r2SCAN+rVV10 predicts that a Br atom (bonded to Si of the surface) of reacted SiBr4 (split into Br3Si (on Si) and Br (on Si)) on clean Si(100)-p(2×2) with buckled dimers (adsorbed at an areal density of 0.85/nm²) (remark: other products may be lower) has a bond length Br-Si (to the surface) of 2.24 Å and a height above the adsorbate-free surface's top heavy atom of 1.8 Å.